Simulation summary

When SrMgSi3 (I4mm) (wavelength: 300, thickness: 10) is calculated with PBEsol, for the best-conducting or the mean polarisation, the energy ħω_pl of the lowest plasma resonance (highest-conductivity or mean polarisation) is 13.25 eV.
When LiWO3 (R3c) is calculated with r²SCAN, for the best-conducting or the mean polarisation, the energy ħω_pl of the lowest plasma resonance (highest-conductivity or mean polarisation) is 2.55 eV.
When Na2CdBi (Fm-3m) is calculated with r²SCAN, for the best-conducting or the mean polarisation (remark: above a zero of ε1 at 0.90 eV that is too damped to count), the energy ħω_pl of the lowest plasma resonance (highest-conductivity or mean polarisation) is 9.72 eV.
When PtSbS (P2_13) is calculated with r²SCAN, for the best-conducting or the mean polarisation, the energy ħω_pl of the lowest plasma resonance (highest-conductivity or mean polarisation) is 19.47 eV.
When KAc5Te6S6 (Pmm2) is calculated with r²SCAN+rVV10, for the best-conducting or the mean polarisation, the energy ħω_pl of the lowest plasma resonance (highest-conductivity or mean polarisation) is 2.66 eV.
When cubic Laves phase SrPd2 (wavelength: 633, thickness: 10) is calculated with PBEsol, for the best-conducting or the mean polarisation (remark: above a zero of ε1 at 0.49 eV that is too damped to count), the energy ħω_pl of the lowest plasma resonance (highest-conductivity or mean polarisation) is 7.87 eV.
When BaZnBi2 (I4/mmm) is calculated with r²SCAN+rVV10, for the best-conducting or the mean polarisation, the energy ħω_pl of the lowest plasma resonance (highest-conductivity or mean polarisation) is 11.50 eV.
We ran r²SCAN+rVV10, for the best-conducting or the mean polarisation on Li2SrCd2 (I4/mmm) (wavelength: 230, thickness: 10) and found that its energy ħω_pl of the lowest plasma resonance (highest-conductivity or mean polarisation) is 7.13 eV.
When Ca3Ni4As4 (P-6m2) is calculated with r²SCAN, for the best-conducting or the mean polarisation (remark: above a zero of ε1 at 3.53 eV that is too damped to count), the energy ħω_pl of the lowest plasma resonance (highest-conductivity or mean polarisation) is 14.80 eV.
We ran r²SCAN, for the best-conducting or the mean polarisation on CsRb3Hg3 (P6_3/m) and found that its energy ħω_pl of the lowest plasma resonance (highest-conductivity or mean polarisation) is 2.77 eV.
We ran r²SCAN, for the best-conducting or the mean polarisation on Li2Hg3 (P4/mbm) and found that its energy ħω_pl of the lowest plasma resonance (highest-conductivity or mean polarisation) is 7.30 eV.
When NaMoO3 (Pnma) is calculated with r²SCAN, for the best-conducting or the mean polarisation, the energy ħω_pl of the lowest plasma resonance (highest-conductivity or mean polarisation) is 2.22 eV.
We ran r²SCAN, for the best-conducting or the mean polarisation on ZrVSb (I4/mmm) and found that its energy ħω_pl of the lowest plasma resonance (highest-conductivity or mean polarisation) is 18.46 eV.
We ran r²SCAN, for the best-conducting or the mean polarisation on TlTiS2 (R-3m) (wavelength: 633, thickness: 10) and found that its energy ħω_pl of the lowest plasma resonance (highest-conductivity or mean polarisation) is 8.12 eV.
When Cs2AgCl4 (I4/mmm) is calculated with r²SCAN+rVV10, for the best-conducting or the mean polarisation, the energy ħω_pl of the lowest plasma resonance (highest-conductivity or mean polarisation) is 1.53 eV.
We ran r²SCAN, for the best-conducting or the mean polarisation on ThSi2-type yttrium disilicide and found that its energy ħω_pl of the lowest plasma resonance (highest-conductivity or mean polarisation) is 15.90 eV.
We ran r²SCAN, for the best-conducting or the mean polarisation on KTaS2 (R-3m) (wavelength: 633, thickness: 10) and found that its energy ħω_pl of the lowest plasma resonance (highest-conductivity or mean polarisation) is 12.81 eV.
We ran r²SCAN+rVV10, for the best-conducting or the mean polarisation on Na6SeI (Amm2) and found that its energy ħω_pl of the lowest plasma resonance (highest-conductivity or mean polarisation) is 2.33 eV.
We ran PBE, for the best-conducting or the mean polarisation on Pt2In6Te (I4/mmm) (wavelength: 800, thickness: 10) and found that its energy ħω_pl of the lowest plasma resonance (highest-conductivity or mean polarisation) is 11.92 eV.
When TaNbN2I2 (Pmm2) is calculated with r²SCAN+rVV10, for the best-conducting or the mean polarisation, the energy ħω_pl of the lowest plasma resonance (highest-conductivity or mean polarisation) is 2.29 eV.
When Ni2HgIn9 (P6/mmm) is calculated with r²SCAN, for the best-conducting or the mean polarisation, the energy ħω_pl of the lowest plasma resonance (highest-conductivity or mean polarisation) is 11.90 eV.
When Y2HgZn3 (P6/mmm) (wavelength: 633, thickness: 10) is calculated with r²SCAN+rVV10, for the best-conducting or the mean polarisation, the energy ħω_pl of the lowest plasma resonance (highest-conductivity or mean polarisation) is 13.60 eV.
When Pd4ZnAl3 (R3) is calculated with r²SCAN, for the best-conducting or the mean polarisation, the energy ħω_pl of the lowest plasma resonance (highest-conductivity or mean polarisation) is 18.02 eV.
We ran r²SCAN, for the best-conducting or the mean polarisation on CaIrB (P-6m2) and found that its energy ħω_pl of the lowest plasma resonance (highest-conductivity or mean polarisation) is 1.72 eV.